Relaxed structures from a DFT study of an ordered alloy with P on 1 of 8 N sites in TiN (Fm-3m); neutral Ti8N7P cell of symmetry Fm-3m, in tension along [100]

They can include metastable forms, forms that only their symmetry keeps from distorting, and reference structures, such as a clean host or a free molecule. Many lattices were held, and may come from another functional.

The crystal with its guest (Ti8N7P), relaxed in r2SCAN with the lattice free:
{"group": "Fm-3m", "cell": {"a": 8.682}, "sites": [["N", "4a", 0, 0, 0], ["N", "24d", 0, 0.25, 0.25], ["P", "4b", 0, 0, 0.5], ["Ti", "8c", 0.25, 0.25, 0.25], ["Ti", "24e", 0, 0, 0.2324]]}

The crystal with its guest (Ti8N7P), relaxed in r2SCAN with its tensile strain held at 1% and its other strains free:
{"group": "I4/mmm", "cell": {"a": 6.128, "c": 8.768}, "sites": [["N", "2b", 0, 0, 0.5], ["N", "4c", 0, 0.5, 0], ["N", "8f", 0.25, 0.25, 0.25], ["P", "2a", 0, 0, 0], ["Ti", "4d", 0, 0.5, 0.25], ["Ti", "4e", 0, 0, 0.2678], ["Ti", "8h", 0.2324, 0.2324, 0.5]]}

The crystal with its guest (Ti8N7P), relaxed in r2SCAN with its tensile strain held at 2.5% and its other strains free:
{"group": "I4/mmm", "cell": {"a": 6.113, "c": 8.899}, "sites": [["N", "2b", 0, 0, 0.5], ["N", "4c", 0, 0.5, 0], ["N", "8f", 0.25, 0.25, 0.25], ["P", "2a", 0, 0, 0], ["Ti", "4d", 0, 0.5, 0.25], ["Ti", "4e", 0, 0, 0.2681], ["Ti", "8h", 0.2323, 0.2323, 0.5]]}

The crystal with its guest (Ti8N7P), relaxed in r2SCAN with its tensile strain held at 5% and its other strains free:
{"group": "I4/mmm", "cell": {"a": 6.09, "c": 9.116}, "sites": [["N", "2b", 0, 0, 0.5], ["N", "4c", 0, 0.5, 0], ["N", "8f", 0.25, 0.25, 0.25], ["P", "2a", 0, 0, 0], ["Ti", "4d", 0, 0.5, 0.25], ["Ti", "4e", 0, 0, 0.2688], ["Ti", "8h", 0.2323, 0.2323, 0.5]]}

The crystal with its guest (Ti8N7P), relaxed in r2SCAN with its tensile strain held at 7.5% and its other strains free:
{"group": "I4/mmm", "cell": {"a": 6.068, "c": 9.333}, "sites": [["N", "2b", 0, 0, 0.5], ["N", "4c", 0, 0.5, 0], ["N", "8f", 0.25, 0.25, 0.25], ["P", "2a", 0, 0, 0], ["Ti", "4d", 0, 0.5, 0.25], ["Ti", "4e", 0, 0, 0.2694], ["Ti", "8h", 0.2325, 0.2325, 0.5]]}

The crystal with its guest (Ti8N7P), relaxed in r2SCAN with its tensile strain held at 10% and its other strains free:
{"group": "I4/mmm", "cell": {"a": 6.05, "c": 9.55}, "sites": [["N", "2b", 0, 0, 0.5], ["N", "4c", 0, 0.5, 0], ["N", "8f", 0.25, 0.25, 0.25], ["P", "2a", 0, 0, 0], ["Ti", "4d", 0, 0.5, 0.25], ["Ti", "4e", 0, 0, 0.2697], ["Ti", "8h", 0.2325, 0.2325, 0.5]]}

The crystal with its guest (Ti8N7P), relaxed in r2SCAN with its tensile strain held at 12.5% and its other strains free:
{"group": "I4/mmm", "cell": {"a": 6.027, "c": 9.767}, "sites": [["N", "2b", 0, 0, 0.5], ["N", "4c", 0, 0.5, 0], ["N", "8f", 0.25, 0.25, 0.25], ["P", "2a", 0, 0, 0], ["Ti", "4d", 0, 0.5, 0.25], ["Ti", "4e", 0, 0, 0.2689], ["Ti", "8h", 0.2325, 0.2325, 0.5]]}

The crystal with its guest (Ti8N7P), relaxed in r2SCAN with its tensile strain held at 17.5% and its other strains free:
{"group": "I4/mmm", "cell": {"a": 5.987, "c": 10.201}, "sites": [["N", "2b", 0, 0, 0.5], ["N", "4c", 0, 0.5, 0], ["N", "8f", 0.25, 0.25, 0.25], ["P", "2a", 0, 0, 0], ["Ti", "4d", 0, 0.5, 0.25], ["Ti", "4e", 0, 0, 0.2664], ["Ti", "8h", 0.2321, 0.2321, 0.5]]}

The crystal with its guest (Ti8N7P), relaxed in r2SCAN with its tensile strain held at 20% and its other strains free:
{"group": "I4/mmm", "cell": {"a": 5.973, "c": 10.418}, "sites": [["N", "2b", 0, 0, 0.5], ["N", "4c", 0, 0.5, 0], ["N", "8f", 0.25, 0.25, 0.25], ["P", "2a", 0, 0, 0], ["Ti", "4d", 0, 0.5, 0.25], ["Ti", "4e", 0, 0, 0.2664], ["Ti", "8h", 0.2322, 0.2322, 0.5]]}

The crystal with its guest (Ti8N7P), relaxed in r2SCAN with its tensile strain held at 15% and its other strains free:
{"group": "I4/mmm", "cell": {"a": 6.006, "c": 9.984}, "sites": [["N", "2b", 0, 0, 0.5], ["N", "4c", 0, 0.5, 0], ["N", "8f", 0.25, 0.25, 0.25], ["P", "2a", 0, 0, 0], ["Ti", "4d", 0, 0.5, 0.25], ["Ti", "4e", 0, 0, 0.2673], ["Ti", "8h", 0.2323, 0.2323, 0.5]]}

The crystal with its guest (Ti8N7P), relaxed in PBEsol with the lattice free:
{"group": "Fm-3m", "cell": {"a": 8.621}, "sites": [["N", "4b", 0, 0, 0.5], ["N", "24d", 0, 0.25, 0.25], ["P", "4a", 0, 0, 0], ["Ti", "8c", 0.25, 0.25, 0.25], ["Ti", "24e", 0, 0, 0.2677]]}

The crystal with its guest (Ti8N7P), relaxed in PBEsol with its tensile strain held at 1% and its other strains free:
{"group": "I4/mmm", "cell": {"a": 6.086, "c": 8.707}, "sites": [["N", "2b", 0, 0, 0.5], ["N", "4c", 0, 0.5, 0], ["N", "8f", 0.25, 0.25, 0.25], ["P", "2a", 0, 0, 0], ["Ti", "4d", 0, 0.5, 0.25], ["Ti", "4e", 0, 0, 0.2679], ["Ti", "8h", 0.2323, 0.2323, 0.5]]}

The crystal with its guest (Ti8N7P), relaxed in PBEsol with its tensile strain held at 2.5% and its other strains free:
{"group": "I4/mmm", "cell": {"a": 6.072, "c": 8.836}, "sites": [["N", "2b", 0, 0, 0.5], ["N", "4c", 0, 0.5, 0], ["N", "8f", 0.25, 0.25, 0.25], ["P", "2a", 0, 0, 0], ["Ti", "4d", 0, 0.5, 0.25], ["Ti", "4e", 0, 0, 0.2682], ["Ti", "8h", 0.2323, 0.2323, 0.5]]}

The crystal with its guest (Ti8N7P), relaxed in PBEsol with its tensile strain held at 5% and its other strains free:
{"group": "I4/mmm", "cell": {"a": 6.051, "c": 9.052}, "sites": [["N", "2b", 0, 0, 0.5], ["N", "4c", 0, 0.5, 0], ["N", "8f", 0.25, 0.25, 0.25], ["P", "2a", 0, 0, 0], ["Ti", "4d", 0, 0.5, 0.25], ["Ti", "4e", 0, 0, 0.2688], ["Ti", "8h", 0.2322, 0.2322, 0.5]]}

The crystal with its guest (Ti8N7P), relaxed in PBEsol with its tensile strain held at 7.5% and its other strains free:
{"group": "I4/mmm", "cell": {"a": 6.031, "c": 9.267}, "sites": [["N", "2b", 0, 0, 0.5], ["N", "4c", 0, 0.5, 0], ["N", "8f", 0.25, 0.25, 0.25], ["P", "2a", 0, 0, 0], ["Ti", "4d", 0, 0.5, 0.25], ["Ti", "4e", 0, 0, 0.2695], ["Ti", "8h", 0.2324, 0.2324, 0.5]]}

The crystal with its guest (Ti8N7P), relaxed in PBEsol with its tensile strain held at 10% and its other strains free:
{"group": "I4/mmm", "cell": {"a": 6.014, "c": 9.483}, "sites": [["N", "2b", 0, 0, 0.5], ["N", "4c", 0, 0.5, 0], ["N", "8f", 0.25, 0.25, 0.25], ["P", "2a", 0, 0, 0], ["Ti", "4d", 0, 0.5, 0.25], ["Ti", "4e", 0, 0, 0.2699], ["Ti", "8h", 0.2323, 0.2323, 0.5]]}

The crystal with its guest (Ti8N7P), relaxed in PBEsol with its tensile strain held at 12.5% and its other strains free:
{"group": "I4/mmm", "cell": {"a": 5.992, "c": 9.698}, "sites": [["N", "2b", 0, 0, 0.5], ["N", "4c", 0, 0.5, 0], ["N", "8f", 0.25, 0.25, 0.25], ["P", "2a", 0, 0, 0], ["Ti", "4d", 0, 0.5, 0.25], ["Ti", "4e", 0, 0, 0.2698], ["Ti", "8h", 0.2324, 0.2324, 0.5]]}

The crystal with its guest (Ti8N7P), relaxed in PBEsol with its tensile strain held at 17.5% and its other strains free:
{"group": "I4/mmm", "cell": {"a": 5.954, "c": 10.129}, "sites": [["N", "2b", 0, 0, 0.5], ["N", "4c", 0, 0.5, 0], ["N", "8f", 0.25, 0.25, 0.25], ["P", "2a", 0, 0, 0], ["Ti", "4d", 0, 0.5, 0.25], ["Ti", "4e", 0, 0, 0.2681], ["Ti", "8h", 0.2321, 0.2321, 0.5]]}

The crystal with its guest (Ti8N7P), relaxed in PBEsol with its tensile strain held at 20% and its other strains free:
{"group": "I4/mmm", "cell": {"a": 5.941, "c": 10.345}, "sites": [["N", "2b", 0, 0, 0.5], ["N", "4c", 0, 0.5, 0], ["N", "8f", 0.25, 0.25, 0.25], ["P", "2a", 0, 0, 0], ["Ti", "4d", 0, 0.5, 0.25], ["Ti", "4e", 0, 0, 0.2674], ["Ti", "8h", 0.2321, 0.2321, 0.5]]}

The crystal with its guest (Ti8N7P), relaxed in PBEsol with its tensile strain held at 15% and its other strains free:
{"group": "I4/mmm", "cell": {"a": 5.972, "c": 9.914}, "sites": [["N", "2b", 0, 0, 0.5], ["N", "4c", 0, 0.5, 0], ["N", "8f", 0.25, 0.25, 0.25], ["P", "2a", 0, 0, 0], ["Ti", "4d", 0, 0.5, 0.25], ["Ti", "4e", 0, 0, 0.2684], ["Ti", "8h", 0.2322, 0.2322, 0.5]]}

The crystal with its guest (Ti8N7P), relaxed in RPBE with the lattice free:
{"group": "Fm-3m", "cell": {"a": 8.766}, "sites": [["N", "4a", 0, 0, 0], ["N", "24d", 0, 0.25, 0.25], ["P", "4b", 0, 0, 0.5], ["Ti", "8c", 0.25, 0.25, 0.25], ["Ti", "24e", 0, 0, 0.2323]]}

The crystal with its guest (Ti8N7P), relaxed in RPBE with its tensile strain held at 1% and its other strains free:
{"group": "I4/mmm", "cell": {"a": 6.188, "c": 8.854}, "sites": [["N", "2b", 0, 0, 0.5], ["N", "4c", 0, 0.5, 0], ["N", "8f", 0.25, 0.25, 0.25], ["P", "2a", 0, 0, 0], ["Ti", "4d", 0, 0.5, 0.25], ["Ti", "4e", 0, 0, 0.2679], ["Ti", "8h", 0.2323, 0.2323, 0.5]]}

The crystal with its guest (Ti8N7P), relaxed in RPBE with its tensile strain held at 2.5% and its other strains free:
{"group": "I4/mmm", "cell": {"a": 6.173, "c": 8.986}, "sites": [["N", "2b", 0, 0, 0.5], ["N", "4c", 0, 0.5, 0], ["N", "8f", 0.25, 0.25, 0.25], ["P", "2a", 0, 0, 0], ["Ti", "4d", 0, 0.5, 0.25], ["Ti", "4e", 0, 0, 0.2681], ["Ti", "8h", 0.2322, 0.2322, 0.5]]}

The crystal with its guest (Ti8N7P), relaxed in RPBE with its tensile strain held at 5% and its other strains free:
{"group": "I4/mmm", "cell": {"a": 6.149, "c": 9.205}, "sites": [["N", "2b", 0, 0, 0.5], ["N", "4c", 0, 0.5, 0], ["N", "8f", 0.25, 0.25, 0.25], ["P", "2a", 0, 0, 0], ["Ti", "4d", 0, 0.5, 0.25], ["Ti", "4e", 0, 0, 0.2686], ["Ti", "8h", 0.2321, 0.2321, 0.5]]}

The crystal with its guest (Ti8N7P), relaxed in RPBE with its tensile strain held at 7.5% and its other strains free:
{"group": "I4/mmm", "cell": {"a": 6.127, "c": 9.424}, "sites": [["N", "2b", 0, 0, 0.5], ["N", "4c", 0, 0.5, 0], ["N", "8f", 0.25, 0.25, 0.25], ["P", "2a", 0, 0, 0], ["Ti", "4d", 0, 0.5, 0.25], ["Ti", "4e", 0, 0, 0.269], ["Ti", "8h", 0.2323, 0.2323, 0.5]]}

The crystal with its guest (Ti8N7P), relaxed in RPBE with its tensile strain held at 10% and its other strains free:
{"group": "I4/mmm", "cell": {"a": 6.105, "c": 9.643}, "sites": [["N", "2b", 0, 0, 0.5], ["N", "4c", 0, 0.5, 0], ["N", "8f", 0.25, 0.25, 0.25], ["P", "2a", 0, 0, 0], ["Ti", "4d", 0, 0.5, 0.25], ["Ti", "4e", 0, 0, 0.2689], ["Ti", "8h", 0.2322, 0.2322, 0.5]]}

The crystal with its guest (Ti8N7P), relaxed in RPBE with its tensile strain held at 12.5% and its other strains free:
{"group": "I4/mmm", "cell": {"a": 6.083, "c": 9.862}, "sites": [["N", "2b", 0, 0, 0.5], ["N", "4c", 0, 0.5, 0], ["N", "8f", 0.25, 0.25, 0.25], ["P", "2a", 0, 0, 0], ["Ti", "4d", 0, 0.5, 0.25], ["Ti", "4e", 0, 0, 0.2681], ["Ti", "8h", 0.2322, 0.2322, 0.5]]}

The crystal with its guest (Ti8N7P), relaxed in RPBE with its tensile strain held at 15% and its other strains free:
{"group": "I4/mmm", "cell": {"a": 6.062, "c": 10.081}, "sites": [["N", "2b", 0, 0, 0.5], ["N", "4c", 0, 0.5, 0], ["N", "8f", 0.25, 0.25, 0.25], ["P", "2a", 0, 0, 0], ["Ti", "4d", 0, 0.5, 0.25], ["Ti", "4e", 0, 0, 0.2665], ["Ti", "8h", 0.232, 0.232, 0.5]]}

The crystal with its guest (Ti8N7P), relaxed in RPBE with its tensile strain held at 17.5% and its other strains free:
{"group": "I4/mmm", "cell": {"a": 6.045, "c": 10.301}, "sites": [["N", "2b", 0, 0, 0.5], ["N", "4c", 0, 0.5, 0], ["N", "8f", 0.25, 0.25, 0.25], ["P", "2a", 0, 0, 0], ["Ti", "4d", 0, 0.5, 0.25], ["Ti", "4e", 0, 0, 0.265], ["Ti", "8h", 0.2317, 0.2317, 0.5]]}

The crystal with its guest (Ti8N7P), relaxed in RPBE with its tensile strain held at 20% and its other strains free:
{"group": "I4/mmm", "cell": {"a": 6.03, "c": 10.52}, "sites": [["N", "2b", 0, 0, 0.5], ["N", "4c", 0, 0.5, 0], ["N", "8f", 0.25, 0.25, 0.25], ["P", "2a", 0, 0, 0], ["Ti", "4d", 0, 0.5, 0.25], ["Ti", "4e", 0, 0, 0.2639], ["Ti", "8h", 0.2318, 0.2318, 0.5]]}

The crystal with its guest (Ti8N7P), relaxed in RPBE with its tensile strain held at 13.7% and its other strains free:
{"group": "I4/mmm", "cell": {"a": 6.073, "c": 9.967}, "sites": [["N", "2b", 0, 0, 0.5], ["N", "4c", 0, 0.5, 0], ["N", "8f", 0.25, 0.25, 0.25], ["P", "2a", 0, 0, 0], ["Ti", "4d", 0, 0.5, 0.25], ["Ti", "4e", 0, 0, 0.2667], ["Ti", "8h", 0.232, 0.232, 0.5]]}
